Simulation summary

oxygen vacancy near the a-HfO2/a-In3GaZn2O8 interface, 2.9 Å into the amorphous In3GaZn2O8 from interface 1, total charge 0, reaction: the O vacancy + H2 → 2 H on its cations by r2SCAN (remark: one path at one site in one model; the reactants have a lower arrangement; not checked against measurements) -> forward reaction barrier 1.11 eV, reaction energy (negative = exothermic) -0.04 eV
in-plane S divacancy in free-standing puckered monolayer SnS by r2SCAN+rVV10 (remark: one charge is never the lowest in HSE06 (negative U); an unsure charge correction; such values missed their lab check) -> (+2/+1) thermodynamic transition level above the valence band edge 0.54 eV, (+2/+1) thermodynamic transition level below the conduction band edge 1.33 eV, (+2/+1) transition level referenced to vacuum -4.42 eV
InGaZnO4 (IGZO) [P2/m], point defect Cr_{Ga}, row-ordered Ga/Zn, charge state +2, S = 1/2, approximate Cs symmetry by DD-PBE0 on HSE06 geometries -> total spin population on the Cr atoms 1.03 electrons, total spin population on the Ga atoms 0.00 electrons, total spin population on the In atoms 0.01 electrons, total spin population on the O atoms -0.04 electrons, total spin population on the Zn atoms 0.00 electrons
the gas-phase dissociative electron attachment e⁻ + CuCl(CNMe) → CuCl + CNMe⁻ (as loosely held pieces), CNMe: methyl isocyanide by CCSD(T)//ωB97X-D3(BJ) (remark: not checked against measurements) -> thermochemical reaction threshold ΔE(0 K) 2.60 eV
one HF molecule on free-standing monolayer h-BN with a divacancy by rev-vdW-DF2 on r2SCAN+rVV10 geometries (remark: r2SCAN+rVV10 missed its lab check on the few such cases measured; bonds of the sheet break open; one such state, which may not be the lowest) -> energy relative to the free gas (dissociated and chemisorbed) -4.87 eV
Cu (copper) [Fm-3m], surface step with line direction [010] on the (100) plane, obtained from the unreconstructed stepped (501) surface with single-layer steps and 8.9 Å terraces by RPBE on rescaled PBEsol geometries (remark: the same calculation in r2SCAN+rVV10 missed its lab check) -> energy to form one repeat length of step edge 233 meV, step line energy 63.3 meV/Å
amorphous In-Ga oxide (In:Ga = 1:1), O atom (bonded to 4 In; 2.80 Å from the defect) at an O vacancy holding two H (charge +2; as one H on metal and a hydroxyl; the missing O was bonded to 1 In and 2 Ga; nearest metals Ga at 1.8 Å, Ga at 1.9 Å, In at 2.4 Å, Ga at 3.4 Å and In at 3.8 Å) by LAK on r2SCAN geometries (remark: such values missed their lab check; a learned potential made the glass) -> ¹⁷O NMR quadrupolar coupling parameter C_Q 1.94 MHz
splitting of surface-bound C2H2 into 2 surface-bound CH fragments on iridium(111) with a pre-existing boron coverage of 23.3 atoms per nm², 1.03 nm² of surface per periodic cell by RPBE//rev-vdW-DF2 (remark: not checked against measurements; the surface itself rearranges; the layer rearranges into a higher form than its reference, and a lower one may exist; the layer rearranges into a lower form than its reference; the search may have missed a lower arrangement of the layer) -> reaction energy at infinite separation of the adsorbed species -0.94 eV
normally bonded O atom near the interface of amorphous Al2O3 on bixbyite In2O3(001), 1.2 Å into the amorphous Al2O3 from interface 1, total charge +1, reaction: O-H → H on another O, sought towards the channel's middle by HSE06 (remark: one path at one site in one model; the products have a lower arrangement; not checked against measurements) -> barrier height for the reverse reaction 0.13 eV, reaction energy (negative = exothermic) 1.07 eV
gas-phase ion-pair dissociation e⁻ + Sc(SiH3)Cl2 → Sc(SiH3)Cl⁺ (rearranged) + Cl⁻ + e⁻ by r2SCAN-D4//ωB97X-D3(BJ) (remark: not checked against measurements) -> thermochemical reaction threshold ΔE(0 K) 8.17 eV
a-In-Zn-O (cation ratio In:Zn = 1:1), In atom (neighbours O at 2.04, 2.09, 2.31 and 2.37 Å; H at 1.70 Å; nearest metal Zn at 3.14 Å; 1.7 Å from the defect) at an O vacancy holding one H (charge -1; as H on metal; the missing O was bonded to 4 In; nearest metals In at 1.9 Å, In at 2.1 Å, In at 2.3 Å, In at 2.6 Å and Zn at 3.1 Å) by r2SCAN (remark: not checked against measurements; a learned potential made the glass; it may ionize in a larger cell; metals trap two of the electrons, and in HSE06 such forms are almost never as stable as charge +1; without the cell's charged background, about 0.2 eV higher per unit of positive charge; with the core hole its sign may differ) -> initial-state contribution to the In 1s binding energy shift from the average over In atoms in the defect-free film -0.04 eV, initial-state In 1s core-level binding energy shift relative to the same atom in the defect-free structure -0.30 eV
reaction Rh(acac)(cod)* → Rh(cyclo[CH2CH2CHCHCH2CHCHCH])(acac)* + H* on Rh(111) precovered with 10.2 Si per nm², 1.57 nm² cell, acac: acetylacetonate, cod: 1,5-cyclooctadiene by optB88-vdW//rev-vdW-DF2 (remark: the same calculation in rev-vdW-DF2 missed its lab check on clean surfaces' barriers; the barrier may be far too high, as the path may not begin at the reactant's lowest pose; the surface itself rearranges; only an estimate, as no saddle converged; it binds differently on the clean surface) -> difference in gas-referenced transition-state energy between the covered and clean surfaces (covered − clean) -0.59 eV